First-principles data

compound	case	functional	remark	result
Ru (0001), bare	reaction Ru(EtCp)2 → C14H17Ru* + H* (by C-H scission; Ru(EtCp)2 = bis(ethylcyclopentadienyl)ruthenium) at a full inhibitor layer of bis(dimethylamino)dimethylsilane (bound by SiMe2(NMe2)2 → SiC6H17N2* + ½ H2; 1.9 per nm²), less one molecule per cell,, 1.57 nm² cell	optB88-vdW//r2SCAN+rVV10	not checked against measurements	final-state energy with products adsorbed, relative to reactants at infinite separation -1.08 eV
bare Cu(111)	reaction SiH2I2 → SiH2I* + I* at a full inhibitor layer of aniline (bound by aniline → C6H6N* + ½ H2; 5.4 per nm²), less one molecule per cell,, 1.48 nm² cell	optB88-vdW//r2SCAN+rVV10	not checked against measurements	final-state energy with products adsorbed, relative to reactants at infinite separation 0.04 eV
reaction BC* → B* + C* on Si-terminated PtSi(011) (axes b < a < c)	-	r2SCAN+rVV10//rev-vdW-DF2	not checked against measurements; the surface itself rearranges	reaction energy E_rxn, non-interacting separate adsorbates 1.23 eV
OH-covered a-HfO2 with 6.7 OH nm⁻²	reaction O-H* + O-Hf(NEtMe)3* → (O)2Hf(NEtMe)2* + HNEtMe (later ligand exchange; following O-H* + Hf(NEtMe)4 → O-Hf(NEtMe)3* + HNEtMe; the grafted Hf is bonded to two O and one OH of the surface), 1.19 nm² cell	rev-vdW-DF2//r2SCAN+rVV10	not checked against measurements; one patch of a glass that a learned potential made	ΔEr at the best site identified, products at infinite separation 0.43 eV; reaction energy with products still adsorbed -0.24 eV
the reaction tmm* + O* → CH2C(CH)CH2* + OH* on Mo(111)	tmm: trimethylenemethane	RPBE//rev-vdW-DF2	not checked against measurements	reaction energy E_rxn, non-interacting separate adsorbates 0.52 eV
step in which adsorbed Al(CH3)3 and adsorbed RuF5 react to give adsorbed Al(CH3)3F and adsorbed RuF4 on Al-terminated RuAl(100)	-	optB88-vdW//rev-vdW-DF2	this method puts whole depositions too far uphill	reaction energy E_rxn, non-interacting separate adsorbates -2.04 eV
dimerized Si(100)-(2×1) surface saturated with one H atom per dimer atom	reaction EtOH → OEt* + H* (by O-H scission, opening one of the surface's Si-Si bonds; EtOH = ethanol), 1.18 nm² cell	r2SCAN+rVV10	not checked against measurements	final-state energy with products adsorbed, relative to reactants at infinite separation -0.92 eV
amorphous SiO2 after drying, with exposed, strained Si and a free OH coverage of 1.4 per nm²	reaction O-H* + Ge2H6 → O-GeH3* + GeH4, 1.45 nm² cell	HSE06-D3(BJ)//r2SCAN+rVV10	not checked against measurements; one patch of a glass that a learned potential made; the slab has a lower form	final-state energy with products adsorbed, relative to reactants at infinite separation -0.38 eV; reaction energy to the fully separated products, referenced to the separated reactants -0.03 eV; desorption energy E_des of the gas-phase product 0.36 eV